Simulation summary

The (100) face of tetragonal NiGa₂O₄ in P4₁22 (top layer a half-occupied layer of O, then a half-occupied layer of Ga₂O₂ and NiGa₃O₄, from the bulk band edges) was studied in HSE06, where its EA equals 4.22 eV. Within r²SCAN, the (100) face of orthorhombic CaMg₂Rh in Pnma (top layer Ca, then Rh) is found to have a WF of 2.86 eV.